Simulation summary

Within transition-state theory on r²SCAN+rVV10 (no better than guessing on published processes), the initial uptake of tetraisopropoxohafnium after the inhibitor (dimethylamino)trimethylsilane (100 Pa; a full layer wherever it stays) on W(110) (bare) against a-Si3N4 terminated by NH2 at 4.3 per nm² and NH at 4.3 per nm² (precursor at 10 Pa) (remark: this method missed its lab check on sticking probabilities; first steps on ideal surfaces, not a film's selectivity; one patch of a glass that a learned potential made; the slab has a lower form; this approach missed its lab check on selectivity; uptake on W(110) may be too high) is found to have an orders of magnitude by which uptake on W(110) is faster than on Si3N4 at 150 °C of -14.2, an orders of magnitude by which uptake on W(110) is faster than on Si3N4 at 250 °C of -13.5 and an orders of magnitude by which uptake on W(110) is faster than on Si3N4 at 350 °C of -12.4.